Computed values

transition-state theory on rev-vdW-DF2//r2SCAN+rVV10 (no better than guessing on published processes) gives the initial uptake of RuO4 after the inhibitor isopropanol (100 Pa; a layer with a one-molecule gap in each cell wherever it stays) on bare TiN(100) versus amorphous Si3N4 with 4.3 NH2 and 4.3 NH per nm² (precursor at 10 Pa) (remark: this method missed its lab check on sticking probabilities; first steps on ideal surfaces, not a film's selectivity; one patch of a glass that a learned potential made; the limits are for a further step that takes 1 s or no time; the slab has a lower form; this approach missed its lab check on selectivity; uptake on Si3N4 is rough; uptake on TiN(100) is rough) a lower limit of the base-10 logarithm of the rate of uptake on TiN(100) relative to that on Si3N4 at 350 °C of 7.8 and an upper-bound log10 uptake-rate ratio TiN(100)/Si3N4 at 350 °C of 10.1.